cubic HfZrMoZn (space group F4̄3m, no. 216) | DFT-r2SCAN | mean density of states in a window of roughly ±0.4 eV centred on EF: 0.746 states/eV per atom
tetragonal In₄Ga₃AlSe₈ (space group P4̄2m, no. 111), neutral missing Se atom (v_Se) (next to 1 Al and 1 Ga), 32-atom cell | DFT-PBEsol | mean density of states in a window of roughly ±0.4 eV centred on EF: 0.144 states/eV per atom
orthorhombic HfTi₄Mo₃Si₈ (space group Pmm2, no. 25), As at the Si position (As_Si) (site 2 of 4), 1 in 16 | DFT-r2SCAN | mean density of states in a window of roughly ±0.4 eV centred on EF: 0.539 states/eV per atom
tetragonal YAu₂Ga₂ (space group I4/mmm, no. 139) | DFT-PBEsol | mean density of states in a window of roughly ±0.4 eV centred on EF: 0.439 states/eV per atom
orthorhombic CaMg₄Rh (space group Pmma, no. 51), neutral Ca antisite on the Rh site (Ca_Rh), 48-atom cell | DFT-PBEsol | mean density of states in a window of roughly ±0.4 eV centred on EF: 0.560 states/eV per atom
cubic LaPd₇ (space group Fm3̄m, no. 225), Ce at the La position (Ce_La), 1 in 4 | DFT (LDA) | mean density of states in a window of roughly ±0.4 eV centred on EF: 1.106 states/eV per atom
CsRbCd2Sb2 (space group P4mm), Li substituting for Cd, 1 in 8 | DFT-r2SCAN | mean density of states in a window of roughly ±0.4 eV centred on EF: 0.282 states/eV per atom
cubic Nb₄InTe₄Se₄ (space group F4̄3m, no. 216) | DFT-PBEsol | mean density of states in a window of roughly ±0.4 eV centred on EF: 0.619 states/eV per atom
trigonal Au₃In₄Sn₂ (space group P3̄m1, no. 164) | AM05 | mean density of states in a window of roughly ±0.4 eV centred on EF: 0.369 states/eV per atom
ZrNbVGe6 (space group P2) | r²SCAN+SOC | mean density of states in a window of roughly ±0.4 eV centred on EF: 0.332 states/eV per atom | Zr₂VGe₆–Nb₂VGe₆ mixing energy (C222 endmembers as reference): -3.842 meV atom⁻¹
tetragonal Ba₂IrO₄ (space group I4/mmm, no. 139), Se at the O position (Se_O) (next to 1 Ir), 1 in 20 | HSE12s (remark: doubtful: the cell isn't fully relaxed) | mean density of states in a window of roughly ±0.4 eV centred on EF: 0.254 states/eV per atom
tetragonal Ca₂Pt₃NiGe₄ (space group P4̄m2, no. 115) | DFT-PBEsol | mean density of states in a window of roughly ±0.4 eV centred on EF: 0.496 states/eV per atom